Computed values

Compound & Case & Theory & Remark & Result \\
\hline
a 5-layer stack of WS2 in AbA BcB AbA BaB AcA stacking & sites lettered from the bottom, anions in capitals & r2SCAN+rVV10 & not checked against measurements & average electrostatic potential at the atoms of layer 2 relative to those of layer 1 (layers numbered from the bottom) -46.2 mV; areal density of electrons transferred upward from layer 1 to layer 2 1.66 ×10¹² cm⁻²; average electrostatic potential at the atoms of layer 3 relative to those of layer 2 (layers numbered from the bottom) 54.5 mV; areal density of electrons transferred upward from layer 2 to layer 3 -1.70 ×10¹² cm⁻²; average electrostatic potential at the atoms of layer 4 relative to those of layer 3 (layers numbered from the bottom) -0.3 mV; areal density of electrons transferred upward from layer 3 to layer 4 0.00 ×10¹² cm⁻² \\
a 3-layer stack of MoS2 in AbA CaC AbA stacking & sites lettered from the bottom, anions in capitals & rev-vdW-DF2 with spin-orbit coupling & not checked against measurements & average electrostatic potential at the atoms of layer 2 relative to those of layer 1 (layers numbered from the bottom) 70.1 mV; average electrostatic potential at the atoms of layer 3 relative to those of layer 2 (layers numbered from the bottom) -70.1 mV \\